{"compound": "single Si atom on suspended graphene containing a double vacancy", "method": "r2SCAN+rVV10", "remark": "barely checked against measurements; bonds of the sheet break open", "energy relative to an adatom on the pristine sheet (at its deepest site) [eV]": -7.67}